Simulation summary

initially bare W(110), after adding 14.2 F per nm², one impact of a neutral 15 eV Ar atom, incident along the normal, on a line that passes 1.68 Å from F 1.6 Å above the top and 1.37 Å from F 1.3 Å above the top, slab at 0 K, depths below the host's highest atom, negative above it
functional: r2SCAN molecular dynamics
remark: one trajectory, not a mean
kinetic energy of the slab (at 71.4 fs): 4.64 eV
kinetic energy of the slab (at 87 fs): 3.34 eV
kinetic energy of the slab (at 101.1 fs): 3.17 eV
kinetic energy of the slab (at 114.6 fs): 3.65 eV
kinetic energy of the slab (at 127.9 fs): 3.33 eV
kinetic energy of the slab (at 169.4 fs): 5.14 eV

Si$_{3}$N$_{4}$ (amorphous, with F and NH, rearranged), one impact of a neutral 15 eV Ar atom, incident along the normal, on a line that passes 1.77 Å from H 0.7 Å above the top and 1.30 Å from N at the top, slab at 0 K, depths below the host's highest atom, negative above it
functional: r2SCAN molecular dynamics
remark: one trajectory, not a mean; a learned potential made the glass
kinetic energy of the slab (at 1.3 fs): 0.00 eV
kinetic energy of the slab (at 8.8 fs): 0.00 eV
kinetic energy of the slab (at 16.3 fs): 0.05 eV
kinetic energy of the slab (at 25.3 fs): 0.95 eV
kinetic energy of the slab (at 35.8 fs): 3.28 eV
kinetic energy of the slab (at 40.3 fs): 3.82 eV

clean Si(100)-p(2×2) (buckled dimers) + 13.5 F/nm², one impact of a neutral 25 eV Kr atom, incident along the normal, aimed at a point 0.1 Å from the highest Si atom, on a line that passes 1.30 Å from F 0.8 Å above the top and 1.50 Å from F 0.6 Å above the top, slab at 0 K, depths below the host's highest atom, negative above it
functional: r2SCAN molecular dynamics
remark: one trajectory, not a mean
kinetic energy of the slab (at 337.8 fs): 6.36 eV
kinetic energy of the slab (at 547.8 fs): 4.73 eV